When Hf6CoP2 (P-62m) is calculated with DFT (r2SCAN), the N_5d(EF) of Hf in states/(eV·Hf atom) is 0.65, the N_3d(EF) of Co in states/(eV·Co atom) is 0.60 and the N_3p(EF) of P in states/(eV·P atom) is 0.056.
When BaCuP2 (Cmcm) is calculated with DFT (r2SCAN), the N_5d(EF) of Ba in states/(eV·Ba atom) is 0.10, the N_3d(EF) of Cu in states/(eV·Cu atom) is 0.15 and the N_3p(EF) of P in states/(eV·P atom) is 0.35.
We ran r2SCAN+U on BaSr7Co2Fe6O24 (Amm2) and found that its N_5d(EF) of Ba in states/(eV·Ba atom) is 0.004, its N_4d(EF) of Sr in states/(eV·Sr atom) is 0.004, its N_3d(EF) of Co in states/(eV·Co atom) is 0.12, its N_3d(EF) of Fe in states/(eV·Fe atom) is 0.083 and its N_2p(EF) of O in states/(eV·O atom) is 0.19.
When LaRu2SiC (Cmcm) is calculated with DFT (r2SCAN), the N_5d(EF) of La in states/(eV·La atom) is 0.44, the N_4f(EF) of La in states/(eV·La atom) is 0.054, the N_4d(EF) of Ru in states/(eV·Ru atom) is 0.77, the N_3p(EF) of Si in states/(eV·Si atom) is 0.22 and the N_2p(EF) of C in states/(eV·C atom) is 0.15.
When Nb2VGa2 (P4/mbm) is calculated with DFT (r2SCAN), the N_4d(EF) of Nb in states/(eV·Nb atom) is 0.58, the N_3d(EF) of V in states/(eV·V atom) is 0.80, the N_4s(EF) of Ga in states/(eV·Ga atom) is 0.004 and the N_4p(EF) of Ga in states/(eV·Ga atom) is 0.076.
We ran DFT (r2SCAN) on La2Au3 (R-3m) and found that its N_5d(EF) of La in states/(eV·La atom) is 1.29, its N_4f(EF) of La in states/(eV·La atom) is 0.16 and its N_5d(EF) of Au in states/(eV·Au atom) is 0.061.
We ran DFT (r2SCAN) on Pt4Cu4Au5 (I4/m) and found that its N_5d(EF) of Pt in states/(eV·Pt atom) is 0.65, its N_3d(EF) of Cu in states/(eV·Cu atom) is 0.16 and its N_5d(EF) of Au in states/(eV·Au atom) is 0.079.
We ran DFT (r2SCAN) on MgMnGe (P4/nmm) and found that its N_3d(EF) of Mn in states/(eV·Mn atom) is 0.48, its N_4s(EF) of Ge in states/(eV·Ge atom) is 0.006 and its N_4p(EF) of Ge in states/(eV·Ge atom) is 0.23.
We ran DFT (r2SCAN) on Mo2Pt9Zn (P4/mmm) and found that its N_4d(EF) of Mo in states/(eV·Mo atom) is 1.53, its N_5d(EF) of Pt in states/(eV·Pt atom) is 0.58 and its N_3d(EF) of Zn in states/(eV·Zn atom) is 0.005.
We ran DFT (r2SCAN) on C15 NpOs2 and found that its N_6d(EF) of Np in states/(eV·Np atom) is 0.33, its N_5f(EF) of Np in states/(eV·Np atom) is 1.14 and its N_5d(EF) of Os in states/(eV·Os atom) is 0.78.
We ran DFT (r2SCAN) on Ba3Pt7Cu2 (R-3m) and found that its N_5d(EF) of Ba in states/(eV·Ba atom) is 0.15, its N_5d(EF) of Pt in states/(eV·Pt atom) is 0.41 and its N_3d(EF) of Cu in states/(eV·Cu atom) is 0.14.
We ran DFT (r2SCAN) on Ba2Pt4AgGe3 (P-4m2) and found that its N_5d(EF) of Ba in states/(eV·Ba atom) is 0.48, its N_5d(EF) of Pt in states/(eV·Pt atom) is 0.34, its N_4d(EF) of Ag in states/(eV·Ag atom) is 0.074, its N_4s(EF) of Ge in states/(eV·Ge atom) is 0.055 and its N_4p(EF) of Ge in states/(eV·Ge atom) is 0.61.
When Y2In3SnTe6 (C2/m) is calculated with r2SCAN+rVV10, the N_4d(EF) of Y in states/(eV·Y atom) is 0.27, the N_5s(EF) of In in states/(eV·In atom) is 0.33, the N_5p(EF) of In in states/(eV·In atom) is 0.039, the N_5s(EF) of Sn in states/(eV·Sn atom) is 0.18, the N_5p(EF) of Sn in states/(eV·Sn atom) is 0.17 and the N_5s(EF) of Te in states/(eV·Te atom) is 0.015.
We ran DFT (r2SCAN) on BaSrCuGe2Si (Fmmm) and found that its N_5d(EF) of Ba in states/(eV·Ba atom) is 0.26, its N_4d(EF) of Sr in states/(eV·Sr atom) is 0.12, its N_3d(EF) of Cu in states/(eV·Cu atom) is 0.026, its N_4s(EF) of Ge in states/(eV·Ge atom) is 0.005, its N_4p(EF) of Ge in states/(eV·Ge atom) is 0.14 and its N_3p(EF) of Si in states/(eV·Si atom) is 0.12.
When LuRhAl (Pnma) is calculated with DFT (r2SCAN), the N_5d(EF) of Lu in states/(eV·Lu atom) is 0.54, the N_4f(EF) of Lu in states/(eV·Lu atom) is 0.004, the N_4d(EF) of Rh in states/(eV·Rh atom) is 0.33 and the N_3p(EF) of Al in states/(eV·Al atom) is 0.43.
When BaSr2Ga2Ge2 (Immm) is calculated with DFT (r2SCAN), the N_5d(EF) of Ba in states/(eV·Ba atom) is 0.51, the N_4d(EF) of Sr in states/(eV·Sr atom) is 0.27, the N_4s(EF) of Ga in states/(eV·Ga atom) is 0.033, the N_4p(EF) of Ga in states/(eV·Ga atom) is 0.20, the N_4s(EF) of Ge in states/(eV·Ge atom) is 0.002 and the N_4p(EF) of Ge in states/(eV·Ge atom) is 0.15.
We ran DFT (r2SCAN) on BaRh3Ga2 (P6/mmm) and found that its N_5d(EF) of Ba in states/(eV·Ba atom) is 0.18, its N_4d(EF) of Rh in states/(eV·Rh atom) is 0.45, its N_4s(EF) of Ga in states/(eV·Ga atom) is 0.040 and its N_4p(EF) of Ga in states/(eV·Ga atom) is 0.24.
When Ca2MgPd2 (C2/c) is calculated with DFT (r2SCAN), the N_3d(EF) of Ca in states/(eV·Ca atom) is 0.35 and the N_4d(EF) of Pd in states/(eV·Pd atom) is 0.10.
We ran DFT (r2SCAN) on Co4NiIr4 (I4/mmm) and found that its N_3d(EF) of Co in states/(eV·Co atom) is 1.09, its N_3d(EF) of Ni in states/(eV·Ni atom) is 0.70 and its N_5d(EF) of Ir in states/(eV·Ir atom) is 0.83.
When Rh3Ir2Pt (P4/mmm) is calculated with DFT (r2SCAN), the N_4d(EF) of Rh in states/(eV·Rh atom) is 1.18, the N_5d(EF) of Ir in states/(eV·Ir atom) is 1.04 and the N_5d(EF) of Pt in states/(eV·Pt atom) is 0.83.
We ran DFT (r2SCAN) on Y2PdPt3In2 (P3m1) and found that its N_4d(EF) of Y in states/(eV·Y atom) is 0.65, its N_4d(EF) of Pd in states/(eV·Pd atom) is 0.19, its N_5d(EF) of Pt in states/(eV·Pt atom) is 0.22, its N_5s(EF) of In in states/(eV·In atom) is 0.047 and its N_5p(EF) of In in states/(eV·In atom) is 0.83.
We ran DFT (r2SCAN) on Tm2Co12P7 (P-6) and found that its N_5d(EF) of Tm in states/(eV·Tm atom) is 0.30, its N_3d(EF) of Co in states/(eV·Co atom) is 0.49 and its N_3p(EF) of P in states/(eV·P atom) is 0.15.
We ran DFT (r2SCAN) on LaFeZr2N4 (Cmcm) and found that its N_5d(EF) of La in states/(eV·La atom) is 0.16, its N_4f(EF) of La in states/(eV·La atom) is 0.092, its N_3d(EF) of Fe in states/(eV·Fe atom) is 1.60, its N_4d(EF) of Zr in states/(eV·Zr atom) is 0.36 and its N_2p(EF) of N in states/(eV·N atom) is 0.16.
When Pd6CuAg2 (C2/m) is calculated with DFT (r2SCAN), the N_4d(EF) of Pd in states/(eV·Pd atom) is 1.25, the N_3d(EF) of Cu in states/(eV·Cu atom) is 0.26 and the N_4d(EF) of Ag in states/(eV·Ag atom) is 0.087.
We ran DFT (r2SCAN) on Fe3Rh (Fm-3m) and found that its N_3d(EF) of Fe in states/(eV·Fe atom) is 0.24 and its N_4d(EF) of Rh in states/(eV·Rh atom) is 0.19.
We ran DFT (r2SCAN) on Y2TiPt9 (P4/mmm) and found that its N_4d(EF) of Y in states/(eV·Y atom) is 0.14, its N_3d(EF) of Ti in states/(eV·Ti atom) is 0.30 and its N_5d(EF) of Pt in states/(eV·Pt atom) is 0.60.
We ran r2SCAN+rVV10 on La3CoBi (Pm-3m) and found that its N_5d(EF) of La in states/(eV·La atom) is 0.70, its N_4f(EF) of La in states/(eV·La atom) is 0.084, its N_3d(EF) of Co in states/(eV·Co atom) is 0.26, its N_6s(EF) of Bi in states/(eV·Bi atom) is 0.011 and its N_6p(EF) of Bi in states/(eV·Bi atom) is 0.085.
When Ba6PdSb2 (P-62m) is calculated with r2SCAN+rVV10, the N_5d(EF) of Ba in states/(eV·Ba atom) is 0.96, the N_4d(EF) of Pd in states/(eV·Pd atom) is 0.16, the N_5s(EF) of Sb in states/(eV·Sb atom) is 0.019 and the N_5p(EF) of Sb in states/(eV·Sb atom) is 0.16.
We ran DFT (r2SCAN) on Y4Pt3Ga16 (P4/mmm) and found that its N_4d(EF) of Y in states/(eV·Y atom) is 0.25, its N_5d(EF) of Pt in states/(eV·Pt atom) is 0.14, its N_4s(EF) of Ga in states/(eV·Ga atom) is 0.067 and its N_4p(EF) of Ga in states/(eV·Ga atom) is 0.14.
When La2BiTe (R-3m) is calculated with r2SCAN+rVV10, the N_5d(EF) of La in states/(eV·La atom) is 0.66, the N_4f(EF) of La in states/(eV·La atom) is 0.14, the N_6s(EF) of Bi in states/(eV·Bi atom) is 0.002, the N_6p(EF) of Bi in states/(eV·Bi atom) is 0.090, the N_5s(EF) of Te in states/(eV·Te atom) is 0.004 and the N_5p(EF) of Te in states/(eV·Te atom) is 0.057.
When Ti2CuZn3 (Fmmm) is calculated with DFT (r2SCAN), the N_3d(EF) of Ti in states/(eV·Ti atom) is 0.91, the N_3d(EF) of Cu in states/(eV·Cu atom) is 0.095 and the N_3d(EF) of Zn in states/(eV·Zn atom) is 0.013.
When Sc2RuPt3Si4 (P-4m2) is calculated with DFT (r2SCAN), the N_3d(EF) of Sc in states/(eV·Sc atom) is 0.66, the N_4d(EF) of Ru in states/(eV·Ru atom) is 0.39, the N_5d(EF) of Pt in states/(eV·Pt atom) is 0.12 and the N_3p(EF) of Si in states/(eV·Si atom) is 0.19.